Task: estimate the harmonic transition-state theory on r2SCAN+rVV10//rev-vdW-DF2 result for the step Rh(acac)3* → Rh(acac)2* + acac* on the (211) face of rhodium precovered by 0.6 CH$_3$ adsorbates per nm² (1.78 nm² cell, acac: acetylacetonate) (remark: the same calculation in rev-vdW-DF2 missed its lab check on clean surfaces' barriers; the energy of spin polarization is rev-vdW-DF2's; any barrier to entering the layer is left out; DFT didn't follow the whole path; the slab's lower magnetic state isn't used; may be too fast, as any rise to the separated fragments isn't counted).
Answer: log10 of the reactive sticking probability at 300 °C, assuming no blocking by the layer 0.0

Task: estimate the harmonic transition-state theory on r2SCAN+rVV10//rev-vdW-DF2 result for (CH$_3$)$_3$CNH$_2$* → CH$_3$C(CH$_2$)(CH$_3$)NH$_2$* + H* on Mo(110) precovered with 1.8 CH$_2$CHCHCH$_2$/nm² (supercell area of 1.12 nm²) (remark: the same calculation in rev-vdW-DF2 missed its lab check on clean surfaces' barriers; the layer has a lower arrangement that the search missed; any barrier to entering the layer is left out; may be too fast, as any rise to the separated fragments isn't counted).
Answer: log10 of the reactive sticking probability at 300 °C, assuming no blocking by the layer 0.0

Task: estimate the harmonic transition-state theory on RPBE//rev-vdW-DF2 result for the reaction Ru(C2H5)Cp(CO)2* → Ru(C2H5)(CO)2* + (Cp)* on Ru(10-15) precovered with 8.9 NH per nm² (supercell area of 1.69 nm²) (remark: the barrier may be too high, as the path starts above the reactants' lowest state; only an estimate, as no saddle converged; may be too fast, as any rise to the separated fragments isn't counted).
Answer: log10 of the reactive sticking probability at 300 °C, assuming no blocking by the layer -32.7